DFT results

Q: What does PBEsol give for the band of the Si-O stretch of OH bonded to Hf and Si (one mode per cell) at the reacting site after the step (O)2HfCl2* + H2O → (O)2HfCl(OH)* + HCl (earlier: HfCl4 binds at O-H and loses Cl as HCl, then the grafted group loses Cl as HCl to another O-H) on amorphous SiO2 with 4.1 OH/nm² (1.5 nm² supercell) (remark: not checked against measurements; one small patch, and a learned potential made the glass; the product may have lower forms)?
A: The IIR per cell (E ⊥ surface) is 29 km/mol.

Q: What does LAK on r2SCAN geometries give for a Zn atom (bonded to 4 O; 3.52 Å from the defect) (the higher in coupling of 2 such) at interstitial H (charge -1; as a hydroxyl; nearest metals Zn at 2.2 Å, Zn at 2.4 Å, Zn at 2.5 Å, Zn at 2.5 Å and Zn at 2.6 Å) in a-InZnO (In:Zn = 1:3) (remark: such values missed their lab check; a learned potential made the glass; it may ionize in a larger cell; metals trap two of the electrons, and in HSE06 such forms are almost never as stable as charge +1)?
A: The ⁶⁷Zn quadrupolar coupling constant C_Q is 15.8 MHz.